DFT results

Cl_O in amorphous In-Ga oxide (In:Ga = 3:1), charge -1, as a chloride ion, with two electrons trapped near it, with Cl bonded to Ga at 2.26 Å, In at 2.73 Å
functional: r²SCAN
remark: a learned potential made the glass; in a larger cell the conduction band may take its electrons; the ion has left its site, so it's more like an interstitial near a neutral vacancy
ω_max of the defect (harmonic, host fixed): 267 cm⁻¹
Bader charge on that Cl atom: -0.66 e

interstitial F in amorphous InGaZnO₄ (cooling rate of 270 × 10¹² K/s), charge -1, as a fluoride ion, with F bonded to In at 2.12 Å, In at 2.21 Å
functional: r²SCAN
remark: a learned potential made the glass
ω_max of the defect (harmonic, host fixed): 410 cm⁻¹
Bader charge on that F atom: -0.80 e

F on O's site in amorphous In-Ga-Zn oxide (In:Ga:Zn = 2:1:2), charge -1, as a fluoride ion, with two electrons trapped near it, with F bonded to Ga at 1.91 Å, Ga at 2.21 Å, In at 2.32 Å
functional: r²SCAN
remark: a learned potential made the glass; in a larger cell the conduction band may take its electrons
ω_max of the defect (harmonic, host fixed): 429 cm⁻¹
Bader charge on that F atom: -0.81 e

interstitial F in amorphous In-Zn-O with an In/Zn atomic ratio of 1/2, charge -1, as a fluoride ion, with F bonded to In at 2.19 Å, In at 2.34 Å
functional: r²SCAN
remark: a learned potential made the glass
ω_max of the defect (harmonic, host fixed): 308 cm⁻¹
Bader charge on that F atom: -0.81 e